DFT results

formula; symmetry; system; functional; thermopower at 600 K for hole doping of 10²¹ cm⁻³ in the DOS scattering model [μV K⁻¹]
wurtzite-stannite CdCu2SiS4; -; temperature: 600, bands: hse06, doping: 21; Boltzmann transport with scattering in proportion to the density of states (r²SCAN's bands fitted to HSE06's, with spin-orbit coupling); 52
Cs2Te; Pnma; temperature: 600, bands: hse06, doping: 21; Boltzmann transport with scattering in proportion to the density of states (r²SCAN's bands fitted to HSE06's, with spin-orbit coupling); 33
AlGaZnGeN4; Pc; -; Boltzmann transport with scattering in proportion to the density of states (r²SCAN's bands fitted to HSE06's, with spin-orbit coupling); 113